DFT results

formula & space group & theory & result & lab value \\
\hline
YZr4Ru5 & P4/mmm & DFT-r2SCAN & cell volume per atom 17.8 A^3/atom & - \\
Sc3MoN4(10-1) slab & P2/c & DFT-r2SCAN & surface energy per unit area 1.40 J/m² & - \\
SrSiO3 & P-1 & PBE0 & ΔEf -3.13 eV per atom & SrSiO3 (C2/c): formation enthalpy = -1633.9 kJ/mol (298 K) \\
Li7SbO6 & R3 & r²SCANh & clamped-ion dielectric permittivity ε(∞) 2.90; min ω_opt(Γ) 193 cm⁻¹; max. Gamma-point phonon frequency (incl. LO/TO splitting) 798 cm⁻¹ & - \\
CsRb2BP2 & C2/c & DD-r²SCANH with spin-orbit coupling & difference between the lowest direct and fundamental band gaps (E_dir − Eg) in DD-r2SCANH 0.37 eV & - \\
LaNi4Cu(11-21) slab & P-6m2 & DFT-r2SCAN & surface energy per unit area 1.72 J/m² & - \\
Rb2CdSnTe4 & I-42m & DFT-HSE06 & theoretical min. direct gap 1.88 eV & - \\
BaV3O8 & P21/m & r²SCAN+U & max. atomic moment 0.68 μ_B; μ_0M_s 0.00 T; energy of the lowest non-ferromagnetic order relative to the ferromagnetic state -2 meV per magnetic atom & - \\